According to HSE06 on r²SCAN geometries, an O atom (neighbours Zn at 1.87 Å (which has 3 O), In at 2.08 Å (4 O), In at 2.17 Å (6 O); 2.66 Å from the defect) at an O vacancy (charge +1; the missing O was bonded to 2 In and 2 Zn; nearest metals In at 1.9 Å, Zn at 2.2 Å, In at 2.3 Å, Zn at 2.6 Å and In at 3.4 Å) in amorphous In-Ga-Zn oxide (In:Ga:Zn = 4:2:3) (remark: a learned potential made the glass; this form is never the stable one in HSE06) has a s-orbital spin population in the atom's PAW sphere of 0.005 electrons and a p-electron spin moment of the atom within its PAW sphere of 0.057 electrons.